| formula | space group | system | functional | remark | result |
|---|---|---|---|---|---|
| NbV3N5 | Cm | - | DFT-PBEsol | - | density of states N(E) averaged over approximately E_F ± 0.4 eV 0.508 states/eV per atom; energy relative to the composition-weighted average of Nb4N5 and V4N5 in their I4/m forms 27.16 meV per atom |
| TaW3N4 | Pmm2 | neutral Ta vacancy, periodic cell with 32 atoms | DFT-PBEsol | - | density of states N(E) averaged over approximately E_F ± 0.4 eV 0.392 states/eV per atom |
| Ba2AuCu3As4 | P-4m2 | - | DFT-r2SCAN | - | density of states N(E) averaged over approximately E_F ± 0.4 eV 0.367 states/eV per atom |
| CaMgIn | I4/mmm | Mg-site Cd, 1 of 10 replaced | r²SCAN+SOC | - | density of states N(E) averaged over approximately E_F ± 0.4 eV 0.560 states/eV per atom |
| TaFeB4 | P6/mmm | neutral antisite Fe on the Ta sublattice, periodic cell with 24 atoms | DFT-r2SCAN | - | density of states N(E) averaged over approximately E_F ± 0.4 eV 0.389 states/eV per atom; spin polarisation of the electronic states near the Fermi level -48.64 %; total spin magnetic moment of the cell 10.13 μB; largest local magnetic moment (spin contribution) 3.140 μB |
| MgAg14Al | Amm2 | neutral Ag vacancy (site 4 of 7), 32-atom cell | AM05 | doubtful | density of states N(E) averaged over approximately E_F ± 0.4 eV 0.301 states/eV per atom |
| Hf2FeSi2 | C2/m | Si-site As (next to 1 Fe, 7 Hf and 1 Si), 1 of 12 replaced | DFT-r2SCAN | - | density of states N(E) averaged over approximately E_F ± 0.4 eV 0.504 states/eV per atom |
| Ti5Ta2Nb | Fmm2 | neutral Ti vacancy (site 1 of 3), periodic cell with 32 atoms | MS-PBEl | - | density of states N(E) averaged over approximately E_F ± 0.4 eV 1.419 states/eV per atom |
| Sr5Al5Sn | P-6m2 | neutral Sr vacancy (16-fold site), periodic cell with 44 atoms | r²SCAN+SOC | - | density of states N(E) averaged over approximately E_F ± 0.4 eV 0.429 states/eV per atom |
| Si6GeSn5 | Cm | Sn-site Mg (site 3 of 5), 1 of 15 replaced | DFT-HSE06 | - | density of states N(E) averaged over approximately E_F ± 0.4 eV 0.086 states/eV per atom |
| Y2Pt3ZnGa4 | P-4m2 | neutral Ga vacancy (site 3 of 3), 30-atom cell | BEEF-vdW | - | density of states N(E) averaged over approximately E_F ± 0.4 eV 0.519 states/eV per atom |
| Zr5NbCN5 | P4/mmm | neutral antisite Nb on the Zr sublattice (next to 1 C and 5 N), periodic cell with 48 atoms | optB88-vdW | - | density of states N(E) averaged over approximately E_F ± 0.4 eV 0.309 states/eV per atom |
| TaMo | P4/nmm | neutral Mo vacancy (14-fold site), periodic cell with 32 atoms | DFT-r2SCAN | - | density of states N(E) averaged over approximately E_F ± 0.4 eV 0.780 states/eV per atom |
| Ba2Pt5Au5 | Pmmm | Au-site Hg (next to 2 Au and 4 Pt), 20% Hg doping | TM | - | density of states N(E) averaged over approximately E_F ± 0.4 eV 0.426 states/eV per atom |
| NbRu2NiAl2 | Amm2 | Al-site Ga (next to 4 Al, 2 Nb, 4 Ni and 4 Ru), 25% Ga doping | DFT-HSE06 | - | density of states N(E) averaged over approximately E_F ± 0.4 eV 0.425 states/eV per atom |
| Sr4Pd5Zn3 | P-6m2 | - | OFR2 | - | density of states N(E) averaged over approximately E_F ± 0.4 eV 0.386 states/eV per atom |
| TmH3 | P63/mmc | Tm-site Sr, 1 of 6 replaced | DFT-PBEsol | doubtful | density of states N(E) averaged over approximately E_F ± 0.4 eV 1.258 states/eV per atom |
| IrSn | P-3m1 | Ir-site Ru, 1 of 18 replaced | DFT-PBEsol | - | density of states N(E) averaged over approximately E_F ± 0.4 eV 0.469 states/eV per atom |
| SrLaRh5As2 | P4/mmm | Zr substituting for La, 1 in 4 | DFT-r2SCAN | - | density of states N(E) averaged over approximately E_F ± 0.4 eV 0.470 states/eV per atom |
| CaPt4Si2 | P42/mnm | Hf substituting for Ca, 1 in 4 | DFT-HSE06 | - | density of states N(E) averaged over approximately E_F ± 0.4 eV 0.311 states/eV per atom |
| ordered Si1.5Ge0.5C | P1 | Si-site In (site 1 of 6), 1 of 12 replaced | DFT-r2SCAN | - | density of states N(E) averaged over approximately E_F ± 0.4 eV 0.092 states/eV per atom |
| Ca2MgAu3Al4 | C222 | In substituting for Al (site 1 of 3), 1 in 12 | vdW-DF-cx | - | density of states N(E) averaged over approximately E_F ± 0.4 eV 0.494 states/eV per atom |
| TaW3Se8 | Imm2 | - | optB88-vdW | - | density of states N(E) averaged over approximately E_F ± 0.4 eV 0.294 states/eV per atom |
| ScTiCu4Al2 | P4/mmm | - | DFT-r2SCAN | - | density of states N(E) averaged over approximately E_F ± 0.4 eV 0.300 states/eV per atom |
| HfCrCo | Amm2 | - | DFT-HSE06 | - | density of states N(E) averaged over approximately E_F ± 0.4 eV 0.584 states/eV per atom |
| VW2Si6 | I4/mmm | vanadium-site Mn, 1 of 4 replaced | SCAN+rVV10 | - | density of states N(E) averaged over approximately E_F ± 0.4 eV 0.213 states/eV per atom |
| As3Se4 | C2/m | - | HSE06+D3(BJ) | - | density of states N(E) averaged over approximately E_F ± 0.4 eV 0.149 states/eV per atom |
| YRuGa | P-6m2 | - | DFT-r2SCAN | - | density of states N(E) averaged over approximately E_F ± 0.4 eV 0.610 states/eV per atom |
| V3C | Pnma | - | SOGGA | - | density of states N(E) averaged over approximately E_F ± 0.4 eV 0.820 states/eV per atom |
| In7GeN6As2 | P1 | close pair | HSE03 | - | density of states N(E) averaged over approximately E_F ± 0.4 eV 0.062 states/eV per atom |
| Co3Sn2 | R-3m | neutral antisite Co on the Sn sublattice (6-fold site), periodic cell with 30 atoms | DFT-r2SCAN | - | density of states N(E) averaged over approximately E_F ± 0.4 eV 0.611 states/eV per atom; spin polarisation of the electronic states near the Fermi level -37.48 %; total spin magnetic moment of the cell 30.02 μB; largest local magnetic moment (spin contribution) 2.133 μB |
| CaCuO2 | P4/mmm | Cd substituting for Cu, 6.25% Cd | LDA+U | - | density of states N(E) averaged over approximately E_F ± 0.4 eV 0.165 states/eV per atom |